## C6H6IP (P21/m), at 2 GPa
rVV10 results
directionally averaged hole effective mass (harmonic mean): 1.612 m_e

## Ge4Se3Te (Pm)
r2SCAN meta-GGA results
directionally averaged hole effective mass (harmonic mean): 0.312 m_e

## RbBeP (P63/mmc)
DFT (PBEsol) results
directionally averaged hole effective mass (harmonic mean): 0.404 m_e

## In2Ga3N5 (R3m)
BLYP results
directionally averaged hole effective mass (harmonic mean): 0.215 m_e